| Compound | Symmetry | System | Method | Computed band gap [eV] | experiment |
|---|---|---|---|---|---|
| GaAs | P63mc | on the lattice of InAs | HSE06 hybrid DFT | 0.0 | unstrained GaAs (cubic, F-43m): band gap 1.35 eV |
| NiPt₂Pd | P4/mmm | - | HSE06 hybrid DFT | 0.0 | - |